When a C atom (bonded to 3 H and O) of intact adsorbed MeOH on surface of dried amorphous SiO2, with exposed Si atoms under strain and 1.4 free OH per square nanometre (0.69 nm⁻² coverage) is calculated with PBEsol ΔSCF on r²SCAN+rVV10 geometries (remark: its lab check passed, but had no case like this; one small patch, and a learned potential made the glass; the surface is metastable, as it has a lower form), the carbon 1s ionisation energy referred to the adsorbate-free surface's vacuum level after calibration against a single measured line is 293.61 eV.
We ran r²SCAN ΔSCF on r²SCAN+rVV10 geometries on a C atom (bonded to H, N and C; one of 2 alike) of intact adsorbed pyridine on Al2O3(0001) (α phase, clean surface) (0.73 nm⁻² coverage) (remark: less sure, as electrons probably drifted into a level that the hole pulls down) and found that its carbon 1s ionisation energy referred to the adsorbate-free surface's vacuum level after calibration against a single measured line is 291.91 eV.
When a C atom (bonded to 3 H and In; one of 3 alike) of intact adsorbed InMe3 on Si(100)-p(2×2) (clean, buckled dimers) (0.85 nm⁻² coverage) is calculated with r²SCAN ΔSCF on r²SCAN+rVV10 geometries (remark: its lab check passed, but had no case like this; at best metastable, as a reacted form is lower), the carbon 1s ionisation energy referred to the adsorbate-free surface's vacuum level after calibration against a single measured line is 287.27 eV.
When a C atom (in C2H2; bonded to H and C, and to 3 Mo of the surface; one of 2 alike) of reacted C2H4 (split into C2H2 (on Mo) and 2 × H (on Mo)) on Mo(110) (clean surface) (0.89 nm⁻² coverage) is calculated with r²SCAN ΔSCF on r²SCAN+rVV10 geometries (remark: other products may be lower), the C 1s BE (vs. EF, one-point calibration to experiment) is 283.63 eV.